r2SCAN + a Boltzmann size-effect model predicts that YNi<sub>2</sub>Si<sub>2</sub> [I4/mmm] (single-crystalline, (100) top surface, in-plane current with I ⟂ [010], specularity parameter p = 0 at all surfaces) (remark: not checked against measurements; its bulk resistivity comes from a calculation that missed its lab check) has a thin-film resistivity at 295 K and 5 nm thickness of 17.7 μΩ·cm, a thin-film resistivity at 295 K and 10 nm thickness of 14.8 μΩ·cm and a thin-film resistivity at 295 K and 20 nm thickness of 13.3 μΩ·cm. HSE06 on r2SCAN geometries (VASP) gives tellurium substituting for silicon at a (0001) quadruple Shockley-type stacking fault, (4,4) in Zhdanov notation, in carborundum [P6<sub>3</sub>mc] (polytype 4H, Zhdanov indices listed towards the silicon face, defect charge 0, with respect to its h site in the unfaulted crystal) (remark: not checked against measurements) a site energy at 0.9 Å from the fault center toward the anion face (hexagonal stacking) of -0.133 eV, an E<sub>site</sub> at d = 1.6 Å from the fault center (cation-face side, cubic layer) of -0.131 eV and an E<sub>site</sub> at d = 4.1 Å from the fault center (cation-face side, cubic layer) of -0.294 eV. optB88-vdW//rev-vdW-DF2 predicts that OH* + * → H* + O* on N/Ti-terminated TiN(100), with * a surface site (remark: not checked against measurements) has a ΔE of reaction with adsorbates at infinite separation of 0.42 eV. r2SCAN+rVV10 predicts that indium- and phosphorus-doped TiO<sub>2</sub> anatase (1 In and 1 P in place of titanium in 8 formula units) (space group Cm, lowest-energy configuration sampled, fully relaxed at zero pressure) (remark: not checked against measurements) has a maximum oxygen offset with respect to its site in the ideal structure of 0.67 Å. transition-state theory on optB88-vdW//r2SCAN+rVV10 predicts that RuO4 adsorbed on a full inhibitor layer of diethyl sulfide (bound by Et2S → C4H9S* + ½ H2; 2.7 per nm²) on bare Cu(111) (1.48 nm² cell, gas at 10 Pa) (remark: not checked against measurements; the inhibitors move aside, over an unknown barrier; with estimated vibrations) has a log₁₀ of the equilibrium fractional surface coverage of the undissociated molecule at 250 °C, reactions excluded of 0.0. transition-state theory on rev-vdW-DF2//r2SCAN+rVV10 predicts that the reaction N-H* + HfCpCl3 → N-HfCl3* + CpH (HfCpCl3 = trichloro(cyclopentadienyl)hafnium) on amorphous Si3N4 with 4.3 NH2 and 4.3 NH per nm² (1.16 nm² cell, gas at 10 Pa) (remark: this method missed its lab check on sticking probabilities; its edge-sharing tetrahedra may be unusually reactive; one patch of a glass that a learned potential made; the slab has a lower form; with estimated vibrations) has a lg(k/s⁻¹) for the reaction starting from the adsorbed state, 250 °C of -2.8. LAK on r2SCAN geometries predicts that an O atom (bonded to 2 In, 1 Ga and 1 Zn; 2.95 Å from the defect) at interstitial H (charge -1; as H on metal; nearest metals In at 1.8 Å, In at 1.9 Å, Ga at 2.8 Å, In at 3.4 Å and Ga at 3.5 Å) in amorphous 2:1:1 indium-gallium-zinc oxide (remark: such values missed their lab check; a learned potential made the glass; usually not the lowest form at this charge) has a ¹⁷O quadrupolar coupling constant C_Q of -1.98 MHz. LAK on r2SCAN geometries gives an O atom (bonded to 1 In and 2 Ga; 2.06 Å from the defect) at interstitial H (charge +1; as a hydroxyl; nearest metals Ga at 2.5 Å, Ga at 2.5 Å, Ga at 2.7 Å, Ga at 2.7 Å and Ga at 2.8 Å) in amorphous 1:4:1 indium-gallium-zinc oxide (remark: such values missed their lab check; a learned potential made the glass) a ¹⁷O quadrupolar coupling constant C_Q of -4.30 MHz. r2SCAN + Landauer transport gives the (213) twin in C11b-type WSi<sub>2</sub> (remark: this method missed its lab check on pure metals' clean boundaries; sensitive to the cell, as the crystal has few channels) a specific resistance (resistance × area) of 16.8 fΩ m², a mean electron reflection probability of 71.4 % and an areal Landauer conductance of 0.04257 ×10¹⁵ S/m². transition-state theory on r2SCAN+rVV10 predicts that the reaction HfCpCl3 → Hf(C5H5)Cl2* + Cl* (HfCpCl3 = trichloro(cyclopentadienyl)hafnium) on clean platinum (111) surface (A = 1.07 nm², P = 10 Pa) (remark: this method missed its lab check on sticking probabilities; its electronic state is in doubt) has a log10 of the pre-exponential factor for the reaction from the adsorbed state in s⁻¹ at 250 °C of 12.7 and a lg(k/s⁻¹) for the reaction starting from the adsorbed state, 250 °C of 10.6. PBEsol ΔSCF on r2SCAN+rVV10 geometries predicts that a C atom (in C2H6N; bonded to 3 H and N; one of 2 alike) of reacted W(NtBu)2(NMe2)2 (split into C10H24N3W (on Ru) and C2H6N (on Ru)) on adsorbate-free Ru(0001) (areal coverage of 0.63 per square nanometer) (remark: not checked against measurements; other products may be lower) has a core-level C 1s binding-energy shift (relative to C bonded to 3 H and N in gaseous W(NtBu)2(NMe2)2, after adding the adsorbate-free surface's work function) of -0.69 eV. HSE06 on r2SCAN+rVV10 geometries gives wurtzite Zn0.67Mg0.33O with Be on 16.7% of the cation sites (stress-free, one quasi-random Zn24Mg16Be8O48 cell, uniform polarization reversal through the layered hexagonal structure) (remark: not checked against measurements) a barrier height for polarization switching of 111.7 meV per formula unit. r2SCAN+rVV10//rev-vdW-DF2 predicts that Ta(N(CH3)2)N adsorbed on N-terminated ε-TaN(10-11) (remark: the same calculation in rev-vdW-DF2 missed its lab check) has a ΔE<sub>form</sub> (ref. Ta(s), CH<sub>4</sub>(g), NH<sub>3</sub>(g), H<sub>2</sub>(g)) of -0.39 eV. harmonic transition-state theory on optB88-vdW//rev-vdW-DF2 gives the reaction SiClF3* → SiF3* + Cl* on Si-terminated C49-TiSi2(021) (axes a < c < b) (remark: the same calculation in rev-vdW-DF2 missed its lab check on barriers; the saddle is mainly another motion than the bond's breaking) a log10 of the forward rate coefficient in s⁻¹ at 200 °C of 7.9, a log10 of the forward rate coefficient in s⁻¹ at 300 °C of 8.6, a log10 of the forward rate coefficient in s⁻¹ at 400 °C of 9.1, a log10 of the reverse reaction rate per site in s⁻¹ at unit coverages and 300 °C of 0.0 and a reactive sticking coefficient at 300 °C (log10) of -4.6. r2SCAN+rVV10 predicts that a surface O atom (bonded to H and 2 Al, and to Al of the adsorbate; donating 2 H bonds to O; 0.2 Å above the adsorbate-free surface's top heavy atom) beside the adsorbed product of the step O-H* + AlMe3 → O-AlMe2* + CH4 on hydroxylated α-Al2O3(0001), with 15.3 bridging OH per nm² (coverage 0.73 per nm²) (remark: the product may have lower forms) has an O–H bond length of 0.98 Å, a shortest O–Al bond length of 1.87 Å, a longest O–Al bond length of 2.21 Å, an O(surface)-Al(adsorbate) bond distance of 1.94 Å and a shortest donated H···O hydrogen-bond length of 1.96 Å. HSE06 on r2SCAN geometries gives an In atom (bonded to 4 O; to 5 O without the defect; 2.39 Å from the defect) at an O vacancy holding one H (charge +1; as H on metal; the missing O was bonded to 3 In; nearest metals In at 1.9 Å, In at 2.3 Å, In at 2.4 Å, In at 3.4 Å and In at 4.0 Å) in amorphous form of In<sub>2</sub>O<sub>3</sub> (remark: such values missed their lab check, which had only other elements; a learned potential made the glass) a C_Q (e²qQ/h) of ¹¹⁵In of 260 MHz. r2SCAN meta-GGA gives vacant O site near the boundary between non-crystalline SiO<sub>2</sub> and non-crystalline InGaZnO<sub>4</sub> (model 2) (1.8 Å into the amorphous SiO2 from interface 1, total charge 0, reaction: Si-Si + HF → Si-F + H-Si) (remark: one path at one site in one model; may include a change elsewhere in the stack; not checked against measurements) an E<sub>TS</sub> − E<sub>FS</sub> of 3.84 eV. r2SCAN meta-GGA predicts that an H atom (of a hydroxyl; nearest O at 1.003 and 1.59 Å; its O has Ga at 1.84 Å (which has 4 O), Ga at 2.10 Å (5 O)) at interstitial H (charge -1; as a hydroxyl; nearest metals Ga at 2.5 Å, Ga at 2.5 Å, Ga at 2.8 Å, Ga at 3.0 Å and Ga at 3.0 Å) in amorphous Ga2O3 (remark: such values missed their lab check, which had only other elements; a learned potential made the glass; metals trap two of the electrons, and in HSE06 such forms are almost never as stable as charge +1; includes a lasting rearrangement of the glass) has a ²H quadrupolar coupling constant (C_Q) of 0.187 MHz and an EFG tensor asymmetry of 0.10. transition-state theory on r2SCAN+rVV10 gives one CH4 molecule in hydrogenated amorphous silicon (a-Si:H) containing 10% hydrogen (H<sub>12</sub>Si<sub>108</sub> supercell) (remark: not checked against measurements; a learned potential made the glass; uncertain by an order of magnitude or more; a real film may be far more permeable; in some cells a lower path may be missing, or what the saddle joins is unconfirmed, or the barrier is only a lower bound for its path, or one of the path's saddles is unconfirmed, so the barrier may be too low) a dilute-gas permeability at 25 °C (log10 of the value in mol/(m s Pa), median of 5 cells) of -96.4, a dilute-gas permeability at 200 °C (log10 of the value in mol/(m s Pa), median of 5 cells) of -66.5 and a dilute-gas permeability at 400 °C (log10 of the value in mol/(m s Pa), median of 5 cells) of -51.2. RPBE//r2SCAN+rVV10 predicts that the etch step (*Si)2(*SiF)GeF → the surface without it + GeF2(g) (GeF2 leaving, with its neighbour's F; Ge in place of the reacting Si atom) on Si(100)-(2×1), with one F on each dimer atom (1.18 nm² cell) (remark: r2SCAN+rVV10 missed its lab check on desorption; for the first to leave a perfect terrace) has a ΔE<sub>rxn</sub> including desorption of the products of 3.54 eV and a desorption energy of the gaseous reaction product of 0.01 eV. transition-state theory on rev-vdW-DF2//r2SCAN+rVV10 (no better than guessing on published processes) predicts that the initial uptake of (ethylcyclopentadienyl)(pyrrolyl)ruthenium after the inhibitor acetylacetone (enol) (100 Pa; a full layer wherever it stays) on clean Ru(0001) compared with amorphous SiO<sub>2</sub> with an OH density of 4.1 nm⁻² (at 10 Pa precursor) (remark: this method missed its lab check on sticking probabilities; first steps on ideal surfaces, not a film's selectivity; one patch of a glass that a learned potential made; the slab has a lower form; this approach missed its lab check on selectivity; uptake on Ru(0001) is rough; uptake on SiO2 is rough) has a log10 of the relative uptake rate on Ru(0001) versus SiO<sub>2</sub> at 250 °C of -10.8 and a log10 of the relative uptake rate on Ru(0001) versus SiO<sub>2</sub> at 350 °C of -9.9. ωB97X-D3(BJ) gives the reactant complex of the gas-phase ligand exchange IrCl3 + BH3 → IrHCl2 + BH2Cl (triplet) an interatomic distance R(Ir-Cl) for the bond cleaved during the reaction of 2.21 Å, an iridium-chlorine bond order from Mayer analysis for the bond that the reaction breaks of 1.06, an interatomic distance R(B-H) for the bond cleaved during the reaction of 1.45 Å, a boron-hydrogen bond order from Mayer analysis for the bond that the reaction breaks of 0.41, a r_Ir–H (bond formed during the reaction) of 1.69 Å and a Mayer bond order of the Ir–H bond formed in the reaction of 0.51. harmonic transition-state theory on r2SCAN+rVV10//rev-vdW-DF2 gives AlH(CH<sub>3</sub>)<sub>2</sub>Cl* + Ti(CH<sub>3</sub>)Cl<sub>2</sub>* -> Ti(CH<sub>3</sub>)<sub>2</sub>Cl<sub>2</sub>* + AlH(CH<sub>3</sub>)Cl* on γ-TiAl(110) with Al termination (remark: the same calculation in rev-vdW-DF2 missed its lab check on barriers; a bond is so stretched that an adsorbate may be little more than its pieces; the energy of spin polarization is rev-vdW-DF2's; close to its periodic image, so may depend on the cell's size; a lower path, on which other bonds change too, may exist; the barrier may be far too high, as the path may not begin at the reactant's lowest pose; only an estimate, as no saddle converged; the slab's lower magnetic state isn't used) a log10 of the forward rate constant in site⁻¹ s⁻¹ at 200 °C and unit coverages of 3.5, a log10 of the forward rate constant in site⁻¹ s⁻¹ at 300 °C and unit coverages of 5.2 and a log10 of the forward rate constant in site⁻¹ s⁻¹ at 400 °C and unit coverages of 6.3. r2SCAN-D4//rev-vdW-DF2 gives solid Cu2(C11H23N2O)2 (C11H23N2O has SMILES CC(C)N=C([N-]C(C)C)OC(C)(C)C) (molecular crystal, space group Pbca, 4 formula units per primitive cell) (remark: the same calculation in rev-vdW-DF2 missed its lab check on differences between like compounds; melting and decomposition are ignored; this method overstates metal-organics' vapor pressures, on average over tenfold) a log10 VP (Pa, 25 °C) of -4.9, a log10 VP (Pa, 125 °C) of 1.4, a log10 VP (Pa, 175 °C) of 3.5, a log10 VP (Pa, 225 °C) of 5.2 and a T<sub>sub</sub>(P<sub>vap</sub> = 1 Torr) of 413 K.